{"compound": "CuAl2", "space_group": "I4/mcm", "system": "interstitial nitrogen, at 1 bar N2, assuming no compound formation", "method": "RPBE on rescaled r2SCAN geometries", "remark": "not checked against measurements; beyond the dilute limit, so only a formal value", "log10 of the solubility in N atoms per host atom (100 °C)": 5.6, "log10 of the solubility in N atoms per host atom (400 °C)": 0.9, "log10 of the solubility in N atoms per host atom (800 °C)": -1.3}
{"compound": "Ru2Al3", "space_group": "I4/mmm", "system": "interstitial N, under 1 bar of N2, if no compound forms", "method": "r2SCAN+rVV10 on rescaled r2SCAN geometries", "remark": "not checked against measurements", "log10 of the solubility in N atoms per host atom (100 °C)": -8.5, "log10 of the solubility in N atoms per host atom (400 °C)": -6.9, "log10 of the solubility in N atoms per host atom (800 °C)": -6.1}
{"compound": "IrSi", "space_group": "Pnma", "system": "interstitial nitrogen, at 1 bar N2, assuming no compound formation", "method": "PBEsol on rescaled r2SCAN geometries", "remark": "not checked against measurements", "log10 of the solubility in N atoms per host atom (100 °C)": -27.5, "log10 of the solubility in N atoms per host atom (400 °C)": -17.4, "log10 of the solubility in N atoms per host atom (800 °C)": -12.8}
{"compound": "Al", "space_group": "Fm-3m", "system": "N trapped at a vacancy, vacancies in equilibrium, under 1 bar each of NH3 and H2, if no compound forms", "method": "PBEsol on rescaled r2SCAN geometries", "remark": "not checked against measurements; a site further from the vacancy may bind it more; beyond the dilute limit, so only a formal value", "log10 of the solubility in N atoms per host atom (800 °C)": -1.1}
{"compound": "Pt", "space_group": "Fm-3m", "system": "N trapped at a vacancy, vacancies in equilibrium, under 1 bar of N2, if no compound forms", "method": "r2SCAN", "remark": "not checked against measurements; run without spin, though r2SCAN would give the crystal moments; a site further from the vacancy may bind it more", "log10 of the solubility in N atoms per host atom (100 °C)": -36.8, "log10 of the solubility in N atoms per host atom (400 °C)": -21.9, "log10 of the solubility in N atoms per host atom (800 °C)": -14.9}
{"compound": "Zr", "space_group": "P63/mmc", "system": "N trapped at a vacancy, vacancies in equilibrium, under 1 bar each of NH3 and H2, if no compound forms", "method": "PBEsol on rescaled r2SCAN geometries", "remark": "not checked against measurements; a site further from the vacancy may bind it more; beyond the dilute limit, so only a formal value", "log10 of the solubility in N atoms per host atom (100 °C)": 7.8, "log10 of the solubility in N atoms per host atom (400 °C)": 5.3, "log10 of the solubility in N atoms per host atom (800 °C)": 4.3}
{"compound": "Fe", "space_group": "Im-3m", "system": "interstitial nitrogen, ferromagnetic state, in equilibrium with 1 bar NH3 and 1 bar H2, in the absence of compound formation", "method": "RPBE", "remark": "this method missed its lab check on heats of solution; beyond the dilute limit, so only a formal value", "log10 of the solubility in N atoms per host atom (800 °C)": -1.9}
{"compound": "TiAl3", "space_group": "I4/mmm", "system": "interstitial N, under 1 bar of N2, if no compound forms", "method": "r2SCAN", "remark": "not checked against measurements; beyond the dilute limit, so only a formal value", "log10 of the solubility in N atoms per host atom (100 °C)": 7.5, "log10 of the solubility in N atoms per host atom (400 °C)": 2.1, "log10 of the solubility in N atoms per host atom (800 °C)": -0.3}
{"compound": "TiSi2", "space_group": "Fddd", "system": "interstitial nitrogen, P_NH3 = P_H2 = 1 bar, solid solution only, compounds not considered", "method": "r2SCAN+rVV10 on rescaled r2SCAN geometries", "remark": "not checked against measurements", "log10 of the solubility in N atoms per host atom (100 °C)": -14.6, "log10 of the solubility in N atoms per host atom (400 °C)": -7.6, "log10 of the solubility in N atoms per host atom (800 °C)": -4.2}
{"compound": "TaC", "space_group": "Fm-3m", "system": "interstitial N, under 1 bar of N2, if no compound forms", "method": "r2SCAN", "remark": "not checked against measurements", "log10 of the solubility in N atoms per host atom (100 °C)": -57.2, "log10 of the solubility in N atoms per host atom (400 °C)": -33.6, "log10 of the solubility in N atoms per host atom (800 °C)": -22.6}